[r2SCAN+rVV10] InGaAlP3 in P63mc: formation energy = -0.5 eV per atom
[TM] In6Sb3Te2Se in C2/m: formation energy = -0.2 eV per atom